| Compound | Symmetry | Functional | Result |
|---|---|---|---|
| ZnIn6Sn2 | #12 | DFT-r2SCAN | ⟨q_Bader⟩(Zn) -0.02 e; ⟨q_Bader⟩(In) 0.05 e; ⟨q_Bader⟩(Sn) -0.15 e |
| Ce6PuCoSn2 | #225 | DFT-r2SCAN | N_5p(EF) of Sn in states/(eV·Sn atom) 0.10 |
| Sc2AgIn | #123 | DFT-r2SCAN | Fermi-level density of states 0.77 per eV per atom |
| Nb2NiP | #11 | DFT-r2SCAN | avg. Bader vol. (Nb) 14.2 Å³; avg. Bader vol. (Ni) 13.3 Å³; avg. Bader vol. (P) 16.1 Å³ |
| LiVMoF6 | P-31c | r2SCAN+U shifted to the HSE06 gap | long-wavelength index of refraction 1.59; ion-clamped dielectric constant 2.53; RI at 589 nm 1.61; long-wavelength birefringence 0.001; Δn(589 nm) 0.001; Abbe number 31 |
| Y3Zn2Ga | #123 | DFT-r2SCAN | ⟨q_Bader⟩(Y) 1.48 e; ⟨q_Bader⟩(Zn) -1.43 e; ⟨q_Bader⟩(Ga) -1.56 e |
| HfZrCuIn | #99 | DFT-r2SCAN | avg. Bader vol. (Hf) 16.9 Å³; avg. Bader vol. (Zr) 17.1 Å³; avg. Bader vol. (Cu) 18.4 Å³; avg. Bader vol. (In) 24.5 Å³ |
| SrAuIn | Pnma | DFT-r2SCAN | wavelength of the dip in R(λ) 650 nm; reflectivity at the dip 52 % |
| KHgP3O9 | P212121 | r2SCAN shifted to the HSE06 gap | real part of the refractive index for E ∥ a at 589 nm 1.66; refractive index nb at 589 nm 1.64; refractive index along the c axis at 589 nm 1.65 |
| Sc5Pd6In | #71 | DFT-r2SCAN | optical dielectric constant (real part, 633 nm) -4.1; absorptive part ε2 of the complex permittivity for 633 nm light 6.5 |
| Y4SbAs2Te | P2/m | r2SCAN+rVV10 | minimum yttrium–arsenic bond distance d_min 2.88 Å; minimum yttrium–antimony bond distance d_min 3.07 Å; minimum yttrium–tellurium bond distance d_min 3.10 Å |
| Zr3RhPt2Zn3 | #189 | DFT-r2SCAN | ΔEf -0.82 eV/atom |